Computed values

amorphous HfO₂ film surface with an areal OH density of 6.7/nm², ZrCl4 adsorbed on a full inhibitor layer of butanethiol (bound by BuSH + OH* → C4H9S* + H2O; 3.3 per nm²), A = 1.19 nm² per cell
functional: r²SCAN+rVV10
remark: not checked against measurements; includes a rearrangement of the surface; one patch of a glass that a learned potential made
E_ads of the molecule (negative = bound): -1.57 eV

bare W(110) vs. amorphous HfO₂ with 6.7 F per nm², initial uptake of tetrakis(dimethylamido)hafnium with no inhibitor, P_prec = 10 Pa
functional: transition-state theory on rev-vdW-DF2//r²SCAN+rVV10 (no better than guessing on published processes)
remark: this method missed its lab check on sticking probabilities; first steps on ideal surfaces, not a film's selectivity; one patch of a glass that a learned potential made; the slab has a lower form; this approach missed its lab check on selectivity; uptake on W(110) may be too high; uptake on fluorinated HfO2 may be too high
log10 uptake-rate selectivity of W(110) over fluorinated HfO₂ at 150 °C: 0.0
log10 uptake-rate selectivity of W(110) over fluorinated HfO₂ at 250 °C: 0.2

α-cristobalite SiO₂(101) surface with 4.9 Cl atoms per nm², reaction Cl* + RuO4 → RuO4Cl* (bound by one of its O in the place of that Cl), A = 1.63 nm² per cell
functional: rev-vdW-DF2//r²SCAN+rVV10
remark: r2SCAN+rVV10 missed its lab check on barriers
activation energy E_a referenced to the adsorbed state: 1.30 eV
TS energy relative to separated reactants: 1.02 eV

clean Cu(111), reaction Ru(EtCp)2 → C14H17Ru* + H* (by C-H scission; Ru(EtCp)2 = bis(ethylcyclopentadienyl)ruthenium) at a full inhibitor layer of butylsilane (bound by SiH3(nBu) → SiC4H11* + ½ H2; 6.1 per nm²), 10 Pa gas pressure, 1.48 nm² cell
functional: transition-state theory on rev-vdW-DF2//r²SCAN+rVV10
remark: not checked against measurements; a surface atom is drawn up, over an unknown barrier; from a constrained structure, not a true saddle; with estimated vibrations
Arrhenius parameter E_a for the rate constant from the adsorbed state at 250 °C: 4.68 eV
log10 k_fwd (k_fwd in s⁻¹, adsorbed reactant) at 250 °C: -31.2
log10 of the reactive sticking probability at 250 °C: -46.3